Formula; Symmetry; Case; Functional; Remark; Result
PdIrCo6 intermetallic; Pmm2; -; DFT (PBE); -; "density of states within about 0.4 eV of the Fermi level 1.045 states/eV per atom; spin polarisation near the Fermi level -38.64 %; largest spin moment on one atom 1.737 μB"
Ti4C3N; R-3m; neutral vacancy on the N sublattice (V_N), supercell size: 32 atoms; revPBE; -; density of states within about 0.4 eV of the Fermi level 0.237 states/eV per atom
Ta2W2S3Te3Se2; P3m1; -; DFT (r2SCAN); -; density of states within about 0.4 eV of the Fermi level 0.453 states/eV per atom
tantalum molybdenum nitride (TaMoN2); P3m1; neutral vacancy on the Mo sublattice (V_Mo) (site 1 of 2), supercell size: 32 atoms; DFT (PBEsol); -; density of states within about 0.4 eV of the Fermi level 0.344 states/eV per atom
Sn2GeSi; P3m1; B atom occupying a Si lattice site (B_Si) (next to 1 Ge and 3 Sn), on 1 of 8 sublattice sites; DFT (LDA); -; density of states within about 0.4 eV of the Fermi level 0.123 states/eV per atom
SnGeSe4; P-3m1; neutral Sn-on-Se antisite defect (Sn_Se) (next to 3 Sn), supercell size: 24 atoms; vdW-DF-C09; -; density of states within about 0.4 eV of the Fermi level 0.362 states/eV per atom
R8 Ge; -; Sn at a substitutional site (Sn_Ge) (site 1 of 2), with 6.25% tin; RPBE; -; density of states within about 0.4 eV of the Fermi level 0.164 states/eV per atom
Ru3LaSiGe; P63/mmc; -; DFT (LDA); -; density of states within about 0.4 eV of the Fermi level 0.857 states/eV per atom
MoTaS2Se2; P3m1; -; vdW-DF-cx; -; density of states within about 0.4 eV of the Fermi level 0.359 states/eV per atom
Ti2GeSi3; C2; Hf atom occupying a Ti lattice site (Hf_Ti) (next to 3 Ge and 7 Si), on 1 of 12 sublattice sites; DFT (PBE); -; density of states within about 0.4 eV of the Fermi level 0.360 states/eV per atom
Ta2W2GeSi7; Imm2; neutral Si vacancy (site 4 of 7), 24-atom cell; TPSS; -; density of states within about 0.4 eV of the Fermi level 0.375 states/eV per atom
InBNSb; P3m1; Si atom occupying a N lattice site (Si_N), doped with 11.1% silicon, biaxially strained by -1.2% in the ordered crystal's own (0001) plane; DFT (PBEsol); -; density of states within about 0.4 eV of the Fermi level 0.145 states/eV per atom
tantalum sulfide (TaS2); -; freestanding sheet; DFT (PBE); doubtful; density of states within about 0.4 eV of the Fermi level 0.619 states/eV per atom
In; Im-3m; -; DFT (LDA); doubtful; density of states within about 0.4 eV of the Fermi level 0.532 states/eV per atom
hafnium zirconium niobium oxide (HfZrNb2O8); P422; -; revTPSS; -; density of states within about 0.4 eV of the Fermi level 0.507 states/eV per atom
hafnium zirconium titanium nitride (Hf2Zr3TiN6); P3m1; O atom occupying a N lattice site (O_N) (site 6 of 6), with 16.7% oxygen; DFT (LDA); -; density of states within about 0.4 eV of the Fermi level 0.351 states/eV per atom
CuLaBaBO5; P4bm; In atom occupying a Cu lattice site (In_Cu), on 1 of 4 sublattice sites; DFT (PBEsol); -; density of states within about 0.4 eV of the Fermi level 0.045 states/eV per atom
HfTiW4 intermetallic; F-43m; Nb atom occupying a W lattice site (Nb_W), with 6.25% niobium; DFT (PBE); -; density of states within about 0.4 eV of the Fermi level 0.522 states/eV per atom
cobalt nickel germanide (Co3NiGe2); Pm; -; SCAN; -; "density of states within about 0.4 eV of the Fermi level 0.556 states/eV per atom; spin polarisation near the Fermi level -20.38 %; largest spin moment on one atom 1.274 μB"
TiAl intermetallic; Amm2; -; rSCAN; -; density of states within about 0.4 eV of the Fermi level 0.835 states/eV per atom
molybdenum iron cobalt boride (Mo4FeCoB4); P4/m; Ga atom occupying a B lattice site (Ga_B), with 25% gallium; LAK; -; "density of states within about 0.4 eV of the Fermi level 0.496 states/eV per atom; spin polarisation near the Fermi level -0.50 %; net spin moment of the cell 4.169 μB; largest spin moment on one atom 2.751 μB"
Hf3La2CN4; R-3m; O atom occupying a N lattice site (O_N) (site 2 of 2), with 8.33% oxygen; DFT (PBEsol); -; density of states within about 0.4 eV of the Fermi level 0.244 states/eV per atom
NiCuAl2 intermetallic; P4/mmm; neutral Ni-on-Al antisite defect (Ni_Al), supercell size: 32 atoms; PW91; -; density of states within about 0.4 eV of the Fermi level 0.324 states/eV per atom
TaWMo2 intermetallic; Fm-3m; Nb atom occupying a Mo lattice site (Nb_Mo), on 1 of 16 sublattice sites; DFT (LDA); -; density of states within about 0.4 eV of the Fermi level 0.489 states/eV per atom